Compound	Space group	Case	Theory	Remark	Substitution energy [eV]
Sc7Cl12	R-3, no. 148	substitutional Al impurity at the Sc site (Al_Sc) (6-fold site), 1 of 14 replaced	SevenNet-l3i5 (machine-learned potential)	-	2.66
T′-lanthanum cuprate	I4/mmm, no. 139	substitutional Ir impurity at the Cu site (Ir_Cu), 1 of 5 replaced	r2SCAN	doubtful: the run may have ended in a false, metastable or unconverged electronic or spin state	0.83
GaS (gallium(II) sulfide)	R-3m, no. 166	substitutional Te impurity at the Ga site (Te_Ga), 1 of 14 replaced	r2SCAN+D3(BJ)	-	4.09
Ti3AlC2 (titanium aluminum carbide 312)	P63/mmc, no. 194	substitutional Fe impurity at the Al site (Fe_Al), 1 of 8 replaced	HSE06	-	1.78
Mo4S2Se3Te3	P1, no. 1	substitutional I impurity at the Te site (I_Te) (site 2 of 3), 1 of 6 replaced	rVV10	doubtful: it relaxed to a cell whose proportions differ from the given one's by over 8%	0.45
Ta2Nb4C3	Cm, no. 8	substitutional W impurity at the Nb site (W_Nb) (site 4 of 4), 1 of 12 replaced	PET-OMAD-S (machine-learned potential)	-	0.59
HgO	P3221	Ni substituting for Hg, 1 in 12	rVV10	-	0.05
MgAg2SnSe4	I-4, no. 82	substitutional Bi impurity at the Sn site (Bi_Sn), 1 of 4 replaced	LDA+SOC	-	1.26
Sr2Ni4Ga3Sn	C222, no. 21	substitutional Tl impurity at the Ga site (Tl_Ga) (4-fold site), 1 of 9 replaced	r2SCAN	-	0.82
Sc2InAlN4	Cmmm, no. 65	substitutional Zn impurity at the Al site (Zn_Al), 1 of 6 replaced	optB86b-vdW	doubtful: it includes the strain energy of another functional's geometry	3.54
TaNi3	Pm-3n, no. 223	substitutional Ti impurity at the Ta site (Ti_Ta), 1 of 8 replaced	PBEsol	-	-0.08
Y2CoNi3As4	C222, no. 21	substitutional Fe impurity at the Ni site (Fe_Ni) (5-fold site), 1 of 9 replaced	PBEsol	doubtful: it relaxed to a cell whose proportions differ from the given one's by over 8%	0.41
Zr3CuAl3Si2	P31m, no. 157	substitutional In impurity at the Al site (In_Al), 1 of 9 replaced	PBEsol	-	0.94
Ag2CuPTe4	I-4, no. 82	substitutional Au impurity at the Ag site (Au_Ag) (site 2 of 2), 1 of 8 replaced	PBEsol	-	0.12
minium (red lead)	-	substitutional Lu impurity at the Pb site (Lu_Pb) (3-fold site), 1 of 12 replaced	PBEsol	-	-3.74
Na4CdAs2	R-3m, no. 166	substitutional Sn impurity at the As site (Sn_As), 1 of 14 replaced	PBEsol	-	1.57
Cu2ZnSnSe3Te	Cm	As substituting for Te, 1 in 4	PBEsol	-	0.50
Rb2NaCrCl6	Fm-3m, no. 225	substitutional Ti impurity at the Cr site (Ti_Cr), 1 of 4 replaced	r2SCAN	doubtful: it includes the strain energy of another functional's geometry	-1.47
CaGaAlS4	C2/c	Co substituting for Ga, 1 in 6	r2SCAN+rVV10	doubtful: it includes the strain energy of another functional's geometry	1.83
Cu2ZnGeTe4	I-4, no. 82	substitutional Pd impurity at the Cu site (Pd_Cu) (site 2 of 2), 1 of 8 replaced	HSE06	doubtful: it includes the strain energy of another functional's geometry	0.38
PtPd3Ga4	R3, no. 146	substitutional In impurity at the Pd site (In_Pd), 1 of 12 replaced	r2SCAN	doubtful	1.77
Pt3Ni3Ge2Si4	Pmm2	Ga substituting for Si (site 3 of 4), 1 in 16	r2SCAN	doubtful: it includes the strain energy of another functional's geometry	-0.36
Zr4MoIr3	I4/mmm	Ru substituting for Ir (site 2 of 2), 1 in 12	LDA	doubtful: it includes the strain energy of another functional's geometry	0.39
BaIr8P4	P-1, no. 2	substitutional Te impurity at the P site (Te_P), 1 of 8 replaced	HSE06	-	2.42